Compound  Symmetry  Theory  Result
C<sub>14</sub>H<sub>28</sub>Cu<sub>2</sub>O<sub>20</sub>  P-1, triclinic  r²SCAN+rVV10  elastic tensor component C<sub>24</sub> -3.6 GPa; elastic tensor component C<sub>25</sub> 2.9 GPa; elastic tensor component C<sub>26</sub> 5.1 GPa; elastic tensor component C<sub>34</sub> -7.4 GPa; elastic tensor component C<sub>35</sub> 6.5 GPa; elastic tensor component C<sub>36</sub> -1.9 GPa
DyRhIn  P-62m, hexagonal  DFT-r2SCAN  formation energy -0.86 eV atom⁻¹
Mg<sub>3</sub>Ru<sub>2</sub>  P4<sub>1</sub>32, cubic  DFT-r2SCAN  plasma frequency 2.13 eV; Fermi velocity v<sub>F</sub> (rms) 2.74 ×10⁵ m/s; electrical resistivity times electron MFP 32.1 ×10⁻¹⁶ Ω m²
Hf<sub>6</sub>MnIn<sub>2</sub>  P-62m, hexagonal  DFT-r2SCAN  avg. Bader vol. (Hf) 18.8 Å^3; avg. Bader vol. (Mn) 21.3 Å^3; avg. Bader vol. (In) 27.9 Å^3
Ba3TiIr2O9  P63/mmc  DFT-r2SCAN  formation energy -2.38 eV atom⁻¹
AgFeV2O7  P-1  r²SCAN+U  band-gap shift per unit pressure -16.8 meV/GPa; calculated band-gap deformation potential dE_g/d ln V 1.46 eV; calculated volume deformation potential of the minimum direct band gap 1.51 eV; normalized volume derivative of the magnetic moment, (V/M)(dM/dV) 0.04; bulk modulus of elasticity 87.1 GPa
RbAsCl6  F-43m  r²SCAN+rVV10  Bader partial charge averaged over Rb sites 0.88 e; Bader partial charge averaged over As sites 1.87 e; Bader partial charge averaged over Cl sites -0.46 e
α-CaCl<sub>2</sub>·4H<sub>2</sub>O  -  r²SCAN+rVV10  electron effective mass at 5° from the normal to the ac plane 0.42 mₑ; effective mass of electrons at an angle of 3° to the crystallographic a axis 0.45 mₑ; electron effective mass in a direction tilted 6 degrees from the c axis 0.47 mₑ
Rb<sub>3</sub>BaNi<sub>2</sub>F<sub>9</sub>  P-3m1, trigonal  DFT-HSE06  calculated smallest valence-to-conduction band separation at the same k-point 6.46 eV
Pd<sub>8</sub>AsP<sub>2</sub>  C2/m, monoclinic  DFT-r2SCAN  Pd 4d orbital occupancy per atom 9.2; centre of gravity of the occupied Pd 4d states with respect to the Fermi energy -3.29 eV; As 4s orbital occupancy per atom 1.6; centre of gravity of the occupied As 4s states with respect to the Fermi energy -12.16 eV; As 4p orbital occupancy per atom 3.5; centre of gravity of the occupied As 4p states with respect to the Fermi energy -4.81 eV
Al<sub>2</sub>CrCl<sub>8</sub>  Pca2<sub>1</sub>, orthorhombic  r²SCAN+U+rVV10 shifted to the HSE06 gap  optical absorption edge at 1 μm⁻¹ (direct transitions only) 3.55 eV; calculated optical absorption onset relative to E<sub>g</sub> 0.06 eV; optical absorption edge at 10 μm⁻¹ (direct transitions only) 6.81 eV; direct-transition absorption coefficient α(589 nm) 0.00 per μm; limiting efficiency of a 0.5-micrometre-thick solar cell based on the direct absorption spectrum 0.4 %
Ti<sub>3</sub>Ta<sub>2</sub>Nb<sub>2</sub>  C2/m, monoclinic  DFT-r2SCAN  tantalum electric field gradient (V<sub>zz</sub>) 5.47 ×10²¹ V/m²; Ta-site field-gradient asymmetry parameter 0.27; absolute value of eQV_zz/h at the tantalum nucleus 419 MHz; highest nuclear quadrupole resonance frequency of tantalum 89.1 MHz; niobium electric field gradient (V<sub>zz</sub>) 3.12 ×10²¹ V/m²; Nb-site field-gradient asymmetry parameter 0.50
Nb<sub>2</sub>Fe<sub>3</sub>Cu  P6<sub>3</sub>/mmc, hexagonal  DFT-r2SCAN  Nb 4d orbital occupancy per atom 4.4; centre of gravity of the occupied Nb 4d states with respect to the Fermi energy -2.31 eV; Fe 3d orbital occupancy per atom 6.7; centre of gravity of the occupied Fe 3d states with respect to the Fermi energy -2.66 eV; Cu 3d orbital occupancy per atom 9.6; centre of gravity of the occupied Cu 3d states with respect to the Fermi energy -3.64 eV
YSc<sub>2</sub>Mg  P4mm, tetragonal  DFT-r2SCAN  plasma frequency 2.36 eV; Fermi velocity v<sub>F</sub> (rms) 2.48 ×10⁵ m/s; electrical resistivity times electron MFP 25.1 ×10⁻¹⁶ Ω m²; smallest intraband plasma frequency 1.63 eV; maximum plasma frequency 2.65 eV; ρ × λ (best axis) 21.2 ×10⁻¹⁶ Ω m²
CoGa<sub>2</sub>  I4/mmm, tetragonal  DFT-r2SCAN  volume per atom 14.8 Å³/atom
Sr2Ir5Zn12  R-3m  DFT-r2SCAN  shortest Ir–Ir distance 2.51 Å; Ir–Zn nearest-neighbor distance 2.57 Å; Sr–Ir nearest-neighbor distance 3.17 Å
Hf2Pd3Au3  R32  DFT-r2SCAN  imaginary part of the dielectric constant due to interband transitions at 3 eV 15; imaginary part of the dielectric constant due to interband transitions at 5 eV 12
thiourea phase I (CH<sub>4</sub>N<sub>2</sub>S)  -  DFT-HSE06  calculated smallest valence-to-conduction band separation at the same k-point 4.48 eV; calculated E<sub>g</sub>^SOC 4.47 eV
LiMn(HPO<sub>4</sub>)<sub>2</sub>  P2<sub>1</sub>2<sub>1</sub>2, orthorhombic  r²SCAN+U  lithium electric field gradient (V<sub>zz</sub>) 0.143 ×10²¹ V/m²; Li-site field-gradient asymmetry parameter 0.51; absolute value of eQV_zz/h at the lithium nucleus 0.139 MHz; highest nuclear quadrupole resonance frequency of lithium 0.072 MHz; manganese electric field gradient (V<sub>zz</sub>) -3.03 ×10²¹ V/m²; Mn-site field-gradient asymmetry parameter 0.43
HfTiP  Pnma, orthorhombic  DFT-r2SCAN  Hf 5d projected DOS at the Fermi level (states/eV per Hf atom) 0.58; Ti 3d projected DOS at the Fermi level (states/eV per Ti atom) 1.35; P 3p projected DOS at the Fermi level (states/eV per P atom) 0.069
Ca<sub>2</sub>As  I4/mmm, tetragonal  r²SCAN+rVV10  imaginary part of the dielectric constant due to interband transitions at 3 eV 8.4; imaginary part of the dielectric constant due to interband transitions at 5 eV 7.5
MgZr<sub>2</sub>Ge<sub>2</sub>  P4/mbm, tetragonal  DFT-r2SCAN  absolute value of eQV_zz/h at the zirconium nucleus 30.2 MHz; highest nuclear quadrupole resonance frequency of zirconium 8.26 MHz; germanium electric field gradient (V<sub>zz</sub>) -6.40 ×10²¹ V/m²; Ge-site field-gradient asymmetry parameter 0.56; absolute value of eQV_zz/h at the germanium nucleus 30.3 MHz; highest nuclear quadrupole resonance frequency of germanium 4.93 MHz
KNaFeCl<sub>4</sub>  P2<sub>1</sub>, monoclinic  r²SCAN+U+rVV10  E<sub>hull</sub> 67 meV atom⁻¹; volumetric mass density 2.39 g cm⁻³
La<sub>2</sub>Ni<sub>4</sub>GaSn<sub>3</sub>  P-4m2, tetragonal  DFT-r2SCAN  avg. Bader vol. (La) 22.1 Å^3; avg. Bader vol. (Ni) 16.6 Å^3; avg. Bader vol. (Ga) 17.9 Å^3; avg. Bader vol. (Sn) 22.6 Å^3
Sr<sub>2</sub>AgPbCl<sub>8</sub>  P-1, triclinic  r²SCAN+rVV10  VB1–VB2 splitting in the spin channel of the VBM 0.36 eV
Hf<sub>3</sub>Cu<sub>2</sub>Ga<sub>4</sub>  C2/m, monoclinic  DFT-r2SCAN  volume per atom 16.3 Å³/atom
Fe<sub>3</sub>Co<sub>2</sub>Ni<sub>3</sub>  Immm, orthorhombic  DFT-r2SCAN  Fermi-level density of states 0.61 per eV per atom
CuPS3  C2/m  DFT-r2SCAN  volume per atom 21.5 Å³/atom
TlMnFeS<sub>3</sub>  P-1, triclinic  DFT-r2SCAN  magnetic moment 0.00 μB/atom
CaPbMnCl<sub>6</sub>  P-31c, trigonal  r²SCAN+U+rVV10 shifted to the HSE06 gap  ordinary index n<sub>o</sub> at 589 nm (E ⊥ c) 1.91; n (E ∥ c, λ = 589 nm) 1.90
Ba<sub>3</sub>NbAs<sub>3</sub>O  Pnma, orthorhombic  r²SCAN+rVV10  absolute value of eQV_zz/h at the oxygen nucleus 0.210 MHz; highest nuclear quadrupole resonance frequency of oxygen 0.061 MHz
YSc2MgPd4  R-3m  DFT-r2SCAN  (ρλ)_max (worst transport axis) 10.7 ×10⁻¹⁶ Ω m²